Computed values

When the band of the antisymmetric C-H stretch of CH3 bonded to Si (6 modes per cell) at the reacting site after the step Si-H* + SiMe3(NMe2) → Si-SiMe3* + HNMe2 on H-saturated Si(100)-2×1 (two H per dimer, one on each Si) (slab model with a cell area of 1.2 nm²) is calculated with r²SCAN+rVV10 (remark: the product may have lower forms), the ω_harm (lowest mode of the band) is 3084 cm⁻¹, the highest harmonic normal-mode frequency within the band is 3116 cm⁻¹, the harmonic IR band position for out-of-plane polarization is 3088 cm⁻¹ and the ν̃_harm for in-plane polarised light is 3106 cm⁻¹.